Calculated properties

- Zn3Y2P4 [P6_3/mmc, no. 194], temperature: 300: Boltzmann equation in PET-MAD, on a structure that the potential relaxed and DFT didn't MLIP-BTE ⟨κ_lat⟩ at 300 K 3.73 W/m·K, MLIP-BTE lattice thermal conductivity κ_L in the best-conducting direction at 300 K 4.96 W/m·K, lattice thermal conductivity along the least conductive direction at 300 K (BTE, machine-learned potential) 1.28 W/m·K, ratio of largest to smallest principal lattice thermal conductivity at 300 K from the phonon Boltzmann equation with a machine-learnt potential 3.89, mean phonon thermal conductivity κ_ph at 300 K for isotopically pure material (Boltzmann transport, machine-learned force field) 3.83 W/m·K, MLIP-BTE average phonon linewidth normalized by frequency at 300 K 2.2 %
- ordered Ba0.25Ca0.75S [P4/mmm, no. 123], temperature: 300: Boltzmann equation in PET-MAD, on a structure that the potential relaxed and DFT didn't MLIP-BTE ⟨κ_lat⟩ at 300 K 4.32 W/m·K, MLIP-BTE lattice thermal conductivity κ_L in the best-conducting direction at 300 K 5.09 W/m·K, lattice thermal conductivity along the least conductive direction at 300 K (BTE, machine-learned potential) 2.79 W/m·K, ratio of largest to smallest principal lattice thermal conductivity at 300 K from the phonon Boltzmann equation with a machine-learnt potential 1.82, mean phonon thermal conductivity κ_ph at 300 K for isotopically pure material (Boltzmann transport, machine-learned force field) 4.36 W/m·K, MLIP-BTE average phonon linewidth normalized by frequency at 300 K 4.0 %
- LuLaS3 [Cmcm, no. 63], temperature: 300: Boltzmann equation in PET-MAD, on a structure that the potential relaxed and DFT didn't MLIP-BTE ⟨κ_lat⟩ at 300 K 3.57 W/m·K, MLIP-BTE lattice thermal conductivity κ_L in the best-conducting direction at 300 K 4.67 W/m·K, lattice thermal conductivity along the least conductive direction at 300 K (BTE, machine-learned potential) 2.98 W/m·K, ratio of largest to smallest principal lattice thermal conductivity at 300 K from the phonon Boltzmann equation with a machine-learnt potential 1.57, mean phonon thermal conductivity κ_ph at 300 K for isotopically pure material (Boltzmann transport, machine-learned force field) 3.59 W/m·K, MLIP-BTE average phonon linewidth normalized by frequency at 300 K 1.8 %
- LaOCl [P4/nmm, no. 129], temperature: 300: Boltzmann equation in PET-MAD, on a structure that the potential relaxed and DFT didn't MLIP-BTE ⟨κ_lat⟩ at 300 K 5.99 W/m·K, MLIP-BTE lattice thermal conductivity κ_L in the best-conducting direction at 300 K 8.04 W/m·K, lattice thermal conductivity along the least conductive direction at 300 K (BTE, machine-learned potential) 1.90 W/m·K, ratio of largest to smallest principal lattice thermal conductivity at 300 K from the phonon Boltzmann equation with a machine-learnt potential 4.22, mean phonon thermal conductivity κ_ph at 300 K for isotopically pure material (Boltzmann transport, machine-learned force field) 6.05 W/m·K, MLIP-BTE average phonon linewidth normalized by frequency at 300 K 1.7 %